DFT results

Compound & System & Method & Remark & Result \\
\hline
amorphous In-Ga-O with In:Ga = 1:5 & O atom (bonded to 3 Ga; 2.61 Å from the defect) at interstitial H (charge -1; as H on metal; nearest metals Ga at 1.7 Å, Ga at 1.8 Å, Ga at 2.7 Å, Ga at 3.2 Å and Ga at 3.2 Å) & LAK on r2SCAN geometries & such values missed their lab check; a learned potential made the glass; usually not the lowest form at this charge & NQCC C_Q for ¹⁷O 5.53 MHz \\
amorphous Ga-Zn-O with Ga:Zn = 2:1 & O atom (bonded to 2 Ga at 1.79 to 1.82 Å), defect-free, quenched sample 7 & r2SCAN meta-GGA & such values missed their lab check; a learned potential made the glass & NQCC C_Q for ¹⁷O 4.80 MHz; EFG asymmetry parameter η 0.58 \\
amorphous indium gallium zinc oxide with an atomic ratio of In:Ga:Zn = 1:4:1 & O atom (bonded to 3 Ga; 2.98 Å from the defect) at an O vacancy (charge 0; the missing O was bonded to 1 In and 3 Ga; nearest metals Ga at 1.5 Å, Ga at 2.0 Å, Ga at 2.4 Å, In at 2.5 Å and Ga at 3.2 Å) & HSE06 on r2SCAN geometries & such values missed their lab check; a learned potential made the glass & NQCC C_Q for ¹⁷O 5.25 MHz \\
amorphous indium gallium zinc oxide with an atomic ratio of In:Ga:Zn = 5:1:3 & O atom (bonded to 2 In and 2 Zn; 3.40 Å from the defect) at interstitial H (charge +1; as a hydroxyl; nearest metals Zn at 2.6 Å, In at 2.6 Å, In at 2.7 Å, In at 2.7 Å and In at 2.8 Å) & HSE06 on r2SCAN geometries & such values missed their lab check; a learned potential made the glass & NQCC C_Q for ¹⁷O -1.23 MHz \\
amorphous indium gallium zinc oxide with an atomic ratio of In:Ga:Zn = 1:1:2 & O atom (bonded to 1 In, 1 Ga and 2 Zn; to 1 In, 1 Ga and 1 Zn without the defect; 2.96 Å from the defect) at an O vacancy holding two H (charge +2; as one H on metal and a hydroxyl; the missing O was bonded to 1 Ga and 2 Zn; nearest metals Ga at 1.9 Å, Zn at 2.0 Å, Zn at 2.5 Å, Ga at 3.3 Å and Zn at 3.4 Å) & LAK on r2SCAN geometries & such values missed their lab check; a learned potential made the glass & NQCC C_Q for ¹⁷O 3.86 MHz \\
amorphous Ga-Zn-O with Ga:Zn = 1:2 & O atom (bonded to 1 Ga and 2 Zn; to 1 Ga and 3 Zn without the defect; 2.76 Å from the defect) at an O vacancy with one H 2.8 Å away (charge -1; as H on metal; the missing O was bonded to 3 Ga; the metals nearest to the vacant site are Ga at 1.5 Å, Ga at 1.6 Å, Ga at 2.5 Å, Zn at 3.3 Å and Zn at 3.7 Å) & r2SCAN meta-GGA & such values missed their lab check; a learned potential made the glass; metals trap two of the electrons, and in HSE06 such forms are almost never as stable as charge +1 & NQCC C_Q for ¹⁷O 5.39 MHz; EFG asymmetry parameter η 0.57 \\
amorphous In-Ga-Zn oxide (In:Ga:Zn = 5:1:6) & O atom (bonded to 2 In and 2 Zn; to 2 In and 1 Zn without the defect; 2.75 Å from the defect) at an O vacancy holding one H (charge -1; as H on metal; the missing O was bonded to 2 In and 2 Zn; nearest metals Zn at 2.0 Å, In at 2.0 Å, Zn at 2.2 Å, In at 2.4 Å and Zn at 3.1 Å) & r2SCAN meta-GGA & such values missed their lab check; a learned potential made the glass; it may ionize in a larger cell; metals trap two of the electrons, and in HSE06 such forms are almost never as stable as charge +1 & NQCC C_Q for ¹⁷O 3.41 MHz; EFG asymmetry parameter η 0.39 \\
amorphous In-Ga-O with In:Ga = 2:1 & O atom (bonded to 1 In and 2 Ga; 2.71 Å from the defect) at an O vacancy holding one H (charge -1; as H on metal; the missing O was bonded to 1 In and 2 Ga; nearest metals In at 1.5 Å, Ga at 2.1 Å, Ga at 2.1 Å, In at 3.2 Å and Ga at 3.4 Å) & HSE06 on r2SCAN geometries & such values missed their lab check; a learned potential made the glass; the structure isn't a minimum in HSE06; it may ionize in a larger cell; metals trap two of the electrons, and in HSE06 such forms are almost never as stable as charge +1 & NQCC C_Q for ¹⁷O -4.57 MHz \\